| Crystal | Space group | Case | Method | Remark | Result | observed |
|---|---|---|---|---|---|---|
| h-BN-like ZnO with 50% Mg substitution on the cation sublattice, layers constrained to be planar | - | cell and ions relaxed to zero stress, single Zn$_{24}$Mg$_{24}$O$_{48}$ SQS cell | LDA | not checked against measurements | cell parameter a 3.421 angstrom; unit-cell dimension along the c axis 4.248 angstrom | - |
| L12 Ir$_{3}$Zr | Pm$\bar{3}$m | - | PBEsol | - | unit-cell edge length a 3.933 angstrom | a = 3.943 Å (Cu3Au type) |
| h-BN-like ZnO with 16.7% Mg substitution on the cation sublattice, layers constrained to be planar | - | lattice-matched in plane to wurtzite (0001), biaxially strained by +3%, one SQS supercell (Zn$_{40}$Mg$_{8}$O$_{48}$) | LDA | not checked against measurements | cell parameter a 3.291 angstrom; unit-cell dimension along the c axis 4.531 angstrom | - |
| Lu-doped zinc-blende Al$_{0.75}$Sc$_{0.25}$N (12.5% of cations replaced) | - | cell and ions relaxed to zero stress, single Al$_{30}$Sc$_{12}$Lu$_{6}$N$_{48}$ SQS cell | PBEsol | not checked against measurements | cell parameter a 4.579 angstrom | - |
| w-AlN:(Mg,O) with Mg substituting 4.17% of cations and O substituting 4.17% of anions | - | cell and ions relaxed to zero stress, single Al$_{46}$Mg$_{2}$N$_{46}$O$_{2}$ SQS cell | r2SCAN | not checked against measurements | cell parameter a 3.115 angstrom; unit-cell dimension along the c axis 4.983 angstrom | - |
| h-BN-like ZnO with 33.3% Mg substitution on the cation sublattice, layers constrained to be planar | - | cell and ions relaxed to zero stress, single Zn$_{32}$Mg$_{16}$O$_{48}$ SQS cell | LDA | not checked against measurements | cell parameter a 3.406 angstrom; unit-cell dimension along the c axis 4.298 angstrom | - |
| AlN in the zinc blende structure with beryllium occupying 6.25% of the cation sites and compensating vacancies at 2.08% of the nitrogen sites | - | cell and ions relaxed to zero stress, single Al$_{45}$Be$_{3}$N$_{47}$ SQS cell | PBEsol | not checked against measurements | cell parameter a 4.365 angstrom | - |
| perovskite-phase CaTiO$_{3}$ with 1 aluminum and 1 niobium co-substituted for titanium in every 8 formula units | - | stress-free P$\bar{1}$ structure, most stable ordering found, pseudocubic frame with a ≤ b ≤ c | PBEsol | not checked against measurements | lattice parameter along the a axis 3.798 angstrom; unit-cell edge length b 3.805 angstrom; length of lattice vector c 3.808 angstrom; V$_{f}$.u. 55.01 Å³; average M–X–M angle between connected octahedra 154.4 °; largest cell-angle deviation Δθ$_{max}$ from 90° 0.9 ° | - |